DFT results

Zn2Ta2O7 (#12), non-spin-polarized by r2SCANh → computed smallest valence-to-conduction band separation at the same k-point 4.90 eV, density 6.83 g/cm³
Ca2GdO3 (#164), (10-12) slab by r2SCAN → work function 3.13 eV
Ta11PtSi24 (#5) by r2SCAN → bulk modulus B_0 191 GPa
Y16WMo15O48 (P-1), (121) surface by r2SCAN+U → surface formation energy 1.61 J/m2